First-principles data

Calculations on Sb substituting for Te in a sheet of WSTe (8.33% Sb) with PBE (remark: doubtful) yield a workfunction of 5.60 eV.